Computed values

Task: estimate the MACE-MPA-0+D3(BJ) (machine-learned potential) result for Sn2SiGeO8 in P1 (remark: doubtful: the cell and its end members may not have kept one structure).
Answer: ΔE$_{mix}$ vs. P21 SnSiO$_{4}$ and P21 SnGeO$_{4}$ 47.43 meV/atom